Computed values

The reaction GaCl3 → GaCl2* + Cl* on amorphous HfO2 surface bearing 6.7 OH groups per nm² (cell footprint 1.19 nm²) was studied in optB88-vdW//r²SCAN+rVV10 (remark: not checked against measurements; one patch of a glass that a learned potential made; other bonds change too), where its ΔE, separated reactants → adsorbed products equals -1.87 eV.